Computed values

HgGaSbTe in #31 | QSGW | computed band gap 0.5 eV
beta-cadmium diphosphide in #96, interstitial Ca (Caᵢ) | r²SCAN, against HSE06's band edges | defect's donor level, below the conduction-band bottom 0.51 eV | defect's deepest level, from the nearer band edge 0.51 eV
LaBiO₂Br₂ in #8, spin-unpolarized | r²SCAN+rVV10 | energy of formation -2.3 eV/atom
Co₈Rh₁₅TiS₃₂ in #160 | hybrid DFT (HSE06) | computed band gap 0.0 eV
pyrochlore cadmium pyrotantalate | DFT (r2SCAN) | bulk modulus 174 GPa
MgZn₃O₄ in #121 | r²SCAN+rVV10 | surface energy of the lowest termination of (001) 2.031 J/m²
cesium strontium bromide in #62 | r²SCAN+rVV10 | energy of formation -2.3 eV/atom
Dy3In5O12 in Ia-3d | HSE06+D3 | volume 13 Å³/atom